BEEF-vdW gives the (100) facet of LaTeSe2O (P4/nmm) (6.2 Å thick film) an electronic DOS in a window of about ±0.2 eV centered on the Fermi energy of 0.486 states/eV per atom. DFT-PBEsol predicts that the (11-20) facet of BaSbAs (P3m1) (7.2 Å thick film) has an electronic DOS in a window of about ±0.2 eV centered on the Fermi energy of 0.456 states/eV per atom.